Crystal	Space group	System	Theory	Remark	Result
B5BeHf3	#189	-	GGA-PBEsol	-	ρ_ph(300 K) along the highest-conductivity axis, with SOC 7.03 micro-ohm cm; maximum-to-minimum directional resistivity ratio including the spin-orbit interaction 1.45; electrical resistivity due to phonon scattering at 77 K in the Ziman approximation, with spin-orbit interaction 0.70 micro-ohm cm; temperature coefficient of the phonon-limited resistivity at 300 K with spin-orbit coupling 0.485 % per K; electron transport lifetime τ_tr at 300 K (Drude model, SOC included) 25.8 fs; PBEsol plasma energy including spin-orbit coupling 4.91 eV
ClHKNa	#160	-	r²SCAN	-	total magnetic moment per atom 0.0 μ_B/atom
PdS2U	#14	-	r2SCAN, with PBEsol+U's ε∞	-	maximum zone-center phonon frequency with LO-TO splitting 314 1/cm; largest principal refractive index 4.48
ScMoC2	Cm	no spin	r²SCAN	-	volumetric mass density 6.17 g/cc; E_coh 6.68 eV per atom; DOS at E_F 0.451 per eV per atom
MgO3Zn2	#160	temperature: 300	Boltzmann equation in r2SCAN	-	average lattice thermal conductivity at 300 K from the Boltzmann transport equation with r2SCAN 33.36 W/(m K); smallest principal value of the lattice thermal conductivity tensor at 300 K calculated with the r²SCAN functional 24.1 W/(m K); lattice thermal conductivity anisotropy ratio κ_max/κ_min at 300 K (BTE, r2SCAN) 1.58; average phonon broadening relative to mode frequency at 300 K from the BTE with the r2SCAN functional 0.85 %; r2SCAN BTE coherent share of κ_lat at 300 K 0.52 %
H7Li3Pd2	#139	-	r²SCAN	-	incompressibility 74 GPa
Bi4Nb13O13Ta6	#99	-	r²SCAN	-	formation energy from the elements -1.5 eV per atom
Co4Fe3Sc	#229	-	r²SCAN	-	total magnetic moment per atom 1.9 μ_B/atom
AlN2Y3	#194	-	r²SCAN	-	formation energy from the elements -1.4 eV per atom
RuZn5	#79	element: Zn	r2SCAN, harmonic	-	softest optical mode frequency at the Γ point (r2SCAN, negative for an unstable mode) 23 1/cm; highest Γ-point phonon frequency without LO-TO splitting (r2SCAN) 254 1/cm; lowest r2SCAN phonon frequency at zone-boundary points q = G/2 (negative if imaginary) -4 1/cm; maximum phonon energy ħω_max (r²SCAN) 254 1/cm
Cs2STe2	#9	-	r2SCAN+rVV10	-	calculated minimum direct band gap 1.14 eV
AsGeO6Y	#149	-	r²SCAN	-	average sound velocity v_m 4.52 km/s; max. P-wave velocity V_P over all directions 8.41 km/s; min. single-crystal sound speed (all directions) 3.35 km/s; acoustic impedance Z (polycrystal) 40.8 MRayl; Cahill–Watson–Pohl κ_L,min at T = 300 K 1.35 W/(m K)
CsMoBr4	R3m	-	r²SCAN	-	calculated band gap E_g 1.9 eV
Ba2ClF7Zn2	#11	-	r²SCAN	-	volumetric mass density 5.02 g/cc; formation energy ΔE_cp relative to the most competing phases 0 meV atom⁻¹; E_coh 4.47 eV per atom
CuBe3AlO5	P63mc	-	HSE06	-	calculated band gap E_g 3.7 eV
Au7BrCs4Rb4	#215	-	r²SCAN	-	formation energy from the elements -0.5 eV per atom
PdO2 (palladium dioxide)	#164	carriers: electrons	PBEsol, with HSE06's band energies	-	mobility of electrons along the most favourable axis, calculated with full matrix elements 110 cm2/V·s; electron mobility perpendicular to the c axis in a tetragonal, trigonal or hexagonal crystal 110 cm2/V·s; electron mobility μ_n parallel to c (tetragonal, trigonal or hexagonal symmetry) 84 cm2/V·s; weighted electron mobility μ(m*_DOS/m_e)^(3/2) 580 cm2/V·s; electron momentum relaxation time 53 fs; magnitude of the thermoelectric power α for electron doping of 10¹⁸ cm⁻³ within that model 570 μV K⁻¹
MgZnAl2Sb2Te2	Pmn21	-	r2SCAN with the gap of HSE06, with independent particles	-	maximum principal index of refraction at λ = 633 nm 3.15
(105)-oriented GeSi9Ta2W3 surface	#107	-	r2SCAN+rVV10	-	surface energy σ 2.5 J m⁻²
AlSb	F-43m	-	r2SCAN with independent particles and HSE06's gap, where absorption reaches 1 per μm	by direct transitions alone, 0.98 eV above the indirect gap	absorption onset (α = 1 μm⁻¹) 2.69 eV
AsCdSb3Zn	#14	-	phonons at Γ and the response to a field (r2SCAN)	-	ε_static as supplied to AMSET 15.1; ħω_po 15 meV
Se4SiZn2	#121	-	r2SCAN+rVV10	-	total magnetic moment per atom 0.0 μ_B/atom
Fe5O8	#166	-	r²SCAN	-	largest local moment 3.56 μB; magnetic polarization J 0.33 T; magnitude of the spin polarization at the Fermi level 100 %; lowest energy among non-FM spin configurations, referenced to FM -405 meV per magnetic atom
AlBiMnO5	#55	-	r2SCAN+U	-	total magnetic moment per atom 0.0 μ_B/atom
Hg2MgS3	#44	-	r2SCAN+rVV10	-	incompressibility 61 GPa
NbNi2Zn	P63/mmc	-	r²SCAN	-	formation energy from the elements -0.2 eV per atom
BaO9Pb2Rb2U	#165	temperature: 900, bands: hse06, carriers: electrons, doping: 19	derived from AMSET without the carriers' screening of phonons (r2SCAN's bands fitted to HSE06's, with spin-orbit coupling), and from the phonons' Boltzmann equation (r2SCAN)	-	peak n-type ZT at 900 K with the lattice thermal conductivity scaled from 300 K 0.19
antifluorite Li2S	Fm-3m	(111) surface	r²SCAN	-	surface energy σ 0.4 J m⁻²
Lu2O7Pb4	#46	spin polarization neglected	r²SCAN	-	formation energy from the elements -2.2 eV per atom
Ni3O4Zn	#221	temperature: 300	Boltzmann equation in r2SCAN+U	-	average frequency-normalised phonon broadening at 300 K from r2SCAN+U Boltzmann transport calculations 2.00 %; relative contribution of phonon coherences to the lattice thermal conductivity at 300 K (BTE, r2SCAN+U) 2.00 %
cristobalite-type boron arsenate	#82	-	HSE06	-	calculated band gap E_g 7.0 eV
IrReSi4	#64	-	a learned potential, quasi-harmonic to first order, on a structure that the potential relaxed and DFT didn't	-	linear thermal expansion coefficient α_c at 300 K calculated with a machine learning interatomic potential 6.8 ppm/K